crystal & system & method & remark & Hirshfeld moment of Ru [μB] & net spin moment [μB] \\
\hline
one Ru atom on free-standing monolayer 1H-MoS2 with a 21.8° tilt boundary of pentagons and heptagons, with Mo-Mo bonds & at the transition state for passing through & r²SCAN+rVV10 & the spin state depends on the k-mesh & 0.15 & 2 \\